compound, method, average surface energy γ_avg of the Wulff particle [J/m²], proportion of the equilibrium particle surface occupied by the dominant facet type [%], equilibrium morphology flatness, elongation of the equilibrium crystal habit, particle sphericity from the Wulff construction, ΔEf (5 nm particle) [eV/atom]
yavapaiite-type BaZr(PO4)2, DFT-r2SCAN, 0.72, 53, 1.44, 1.02, 0.86, -2.986